Computed values

## Sn₂La₂Te (#139)
BEEF-vdW results
ΔE_f: -1.0 eV/atom

## Bi₂NaSbO₆ (#2), non-spin-polarized
r²SCAN+rVV10 results
ΔE_f: -1.5 eV/atom